DFT results

r2SCAN+rVV10 predicts that an O monovacancy close to the am-SiO₂/beta-Ga₂O₃(2̄01) heterointerface (5.1 Å into the amorphous SiO2 from interface 1, total charge 0, reaction: Si-Si + HF → Si-F + H-Si) (remark: one path at one site in one model; an end point may not be fully relaxed; not checked against measurements) has a forward reaction barrier of 1.33 eV, an activation energy of the reverse reaction of 2.96 eV and a reaction energy, ΔE of -1.63 eV.

LAK on r2SCAN geometries gives a Ga atom (bonded to 4 O; 3.42 Å from the defect) at an O vacancy (charge +2; the missing O was bonded to 1 Ga and 3 Zn; nearest metals Zn at 2.4 Å, Zn at 2.5 Å, Zn at 2.6 Å, Ga at 2.7 Å and In at 3.1 Å) in a-In–Ga–Zn–O with cation ratio In:Ga:Zn = 3:2:1 (remark: such values missed their lab check; a learned potential made the glass) a ⁷¹Ga quadrupole coupling C_Q (eQV_zz/h) of 20.9 MHz.

RPBE gives Si substituting for Co at the coincidence interface of Si-terminated CoSi2(111) with Ru(0001) (one antisite atom per 0.86 nm², matched at 7:13 surface cells, rotated by 5.2°, Ru strained by 2% and 2%) (remark: the same calculation in r2SCAN missed its lab check; an idealized interface, with no sites tried inside the Ru; the conductor would break within itself first) a ΔW_sep per antisite (Rice–Wang, antisite on the Ru fracture surface, negative if embrittling) of -0.27 eV.

harmonic transition-state theory on rev-vdW-DF2 predicts that the reaction Rh(acac)3* + H* → Rh(acac)2* + Hacac* on Rh(211) precovered with 10.1 H per nm² (1.78 nm² cell, Hacac: acetylacetone (enol), acac: acetylacetonate) (remark: this method missed its lab check on clean surfaces' barriers; the barrier may be too low, as DFT didn't follow the whole path; a lower path may have been missed; only an estimate, as no saddle converged; may be too fast, as any rise to the separated fragments isn't counted) has a log10(kf/s⁻¹) at 200 °C, per site at unit coverages of -7.3, a log10(kf/s⁻¹) at 300 °C, per site at unit coverages of -3.7 and a log10(kf/s⁻¹) at 400 °C, per site at unit coverages of -1.2.

BEEF-vdW on rev-vdW-DF2 geometries gives an ordered monolayer of the alkyne C20H38 (R-C≡CH → RCC* + ½ H2, R = octadecyl) on clean RuAl(110) surface (5.32 molecules per nm², 2 per cell) (remark: this kind of calculation missed its lab check; r2SCAN+rVV10's magnetism here may be an artefact; such changes were mostly too negative) a change in work function after coating (Δφ) of -1.12 eV.

r2SCAN gives an O atom (bonded to 3 Hf at 2.02 to 2.13 Å; 2.7 Å from the defect's centre; 4.5 Å into the monoclinic HfO2(010) from the electrode's outer plane) at interstitial C (2.1 Å into the monoclinic HfO2(010) from the electrode's outer plane) in a stack of TiN(001)/m-HfO₂(010)/TiN(001) stack (remark: one small model of the interface; the stack has a lower, rebuilt form; includes a wider rearrangement of the stack; atoms move off their sites) a Bader atomic charge QB(O) in the electronic ground state of -1.31 e and an electron gain on the core-hole atom in bands within about 1 eV of the Fermi level of 0.00.

HSE06 gives Mg on Ge's site in alpha-quartz GeO2 (P3121) (charge +1, spin 3/2, about C2 symmetry, nucleus: O with 2 Ge at 1.73 to 1.75 Å, 2.68 Å from the atom with the most spin, mean of 2 alike) (remark: a lower, rearranged state exists; the ground state is unsure) an atomic p spin population ρp (PAW sphere) of 0.043 electrons.

TASK on r2SCAN geometries predicts that cubic BN (F-43m) with Ge on 6.25% of the N sites (5.3×10²¹ cm⁻³) (periodic array of neutral dopants, at the undoped r2SCAN lattice, site symmetry -43m, no spin-orbit coupling) (remark: not checked against measurements; another form is close in energy, and other methods may prefer it; its carriers are neither clearly free nor bound; the valence band edge is ill-defined) has a theoretical average energy above EV of the second-lowest majority-spin defect band in the gap of 1.73 eV, a theoretical bottom of the second-lowest in-gap impurity band in the majority-spin channel, referenced to the valence band maximum of 1.25 eV, a theoretical upper edge of the second-lowest majority-channel impurity band within the gap, above the valence-band edge of 2.22 eV, a filled fraction of the second-lowest in-gap impurity band (majority spin) of 99 %, a fraction on the germanium atom of the second-lowest majority-spin impurity band in the gap of 34 % and a weight of the second-lowest majority-spin in-gap impurity band on the atoms neighboring Ge of 26 %.

r2SCAN on HSE06 geometries predicts that the complex formed by Al replacing Si and Al replacing Si in 4H-CSi (4H polytype, charge -1, spin 1/2, on the hexagonal site of Si and the hexagonal site of Si, about Cs symmetry, nucleus: Si with 4 C at 1.85 to 1.90 Å, 3.57 Å from the atom with the most spin, mean of 4 alike) (remark: the isotropic part lacks core polarization) has a ²⁹Si Fermi contact term of 9.80 MHz and an anisotropic HF interaction constant b for ²⁹Si (defined by A∥ = a + 2b) of 0.20 MHz.

PBEsol ΔSCF on r2SCAN+rVV10 geometries predicts that an O atom (bonded to C, and to Hf of the surface; accepting an H bond from O) of intact adsorbed hexafluoroacetylacetone (enol) on hydroxylated monoclinic HfO2(001), with 7.6 bridging OH per nm² (coverage 0.95 per nm²) (remark: its lab check passed, but had no case like this; at best metastable, as a reacted form is lower) has an O 1s BE (vs. E_vac of the adsorbate-free surface, one-point calibration to experiment) of 536.59 eV and an O 1s binding energy shift relative to the substrate peak of 1.19 eV.

ωB97M-V/SMD//B3LYP-D4 predicts that the transformation of CH₃C(O)OOH plus Si(OH)₃(PH₂) into CH₃COOH plus Si(OH)₃(OPH₂) under aqueous conditions (undissociated molecules at 1 mol/L in pure water, no explicit solvent) (remark: checked against only a few measurements) has a ΔG at 25 °C of -409.3 kJ mol⁻¹ and an electronic energy of reaction of -417.0 kJ mol⁻¹.

DD-r2SCAN gives the Ti vacancy in antiferrodistortive O₃SrTi (net spin 1 μB at charge -3 and 0 μB at charge -4) (remark: one charge is never the lowest (negative U); depends on the cell's size; may include a distortion of the host itself; such values missed their lab check) a vertical emission energy for radiative electron capture at charge state -3 of 1.20 eV and a vertical hole photoionization energy of the defect in charge state -3 of 2.55 eV.

RPBE + harmonic transition-state theory on rescaled r2SCAN geometries and vibrations predicts that Br migration by the interstitial mechanism in Ni3Si (Pm-3m) (at rest Br takes a site of Si and pushes that atom out, under 1 bar each of HBr and H2, as if the solution stayed dilute and no compound formed) (remark: not checked against measurements; the small cell strains the interstitial, raising its energy; the small cell strains the saddle, raising its energy; one saddle of the network is mostly a move of host atoms, with an assumed prefactor; reaching this path from the most stable site may cost more) has a log10 P (permeability in atoms/m/s, T = 100 °C) of -94.1, a log10 P (permeability in atoms/m/s, T = 400 °C) of -44.6 and a log10 P (permeability in atoms/m/s, T = 800 °C) of -21.6.

ωB97M-V//r2SCAN+rVV10 gives the reaction Ca* + 2 HCl(g) + 2 NH3(g) → Ca vacancy holding 2 H + CaCl2(NH3)2(g) at a top Ca atom (originally bonded to 5 O) on clean CaO(100) (1.37 nm² cell) (remark: not checked against measurements) an energy of the overall reaction per atom removed of -1.85 eV.

r2SCAN predicts that an In atom (bonded to 6 O; 3.64 Å from the defect) at an O vacancy (charge +2; the missing O was bonded to 2 Ga and 1 Zn; nearest metals Zn at 2.0 Å, Ga at 2.4 Å, Ga at 3.0 Å, Zn at 3.5 Å and In at 3.6 Å) in a-In–Ga–Zn–O with cation ratio In:Ga:Zn = 1:4:1 (remark: such values missed their lab check, which had only other elements; a learned potential made the glass) has a ¹¹⁵In NQCC (C_Q) of -126 MHz and a quadrupolar asymmetry parameter ηQ of 0.87.

r2SCAN+rVV10 gives the etch step *PdBr + *Br → PdBr2(g) (the Pd is an adatom, and takes Br from the terrace) on Pd(111) with its terrace covered by 1.0 Br per nm² (1.05 nm² cell) (remark: r2SCAN+rVV10's magnetism here may be an artefact; the saddle may be that of another motion) a Pd-Br separation at the saddle point (bond formed in the reaction) of 3.68 angstrom, a Pd-Br interatomic distance at the saddle point, shorter of two bonds the reaction breaks of 2.58 angstrom, a Pd-Br distance at the transition state, a bond that the reaction breaks, longer of two of 2.59 angstrom and a lower bound on the barrier's imaginary frequency along the reaction coordinate at the transition state of 26 cm-1.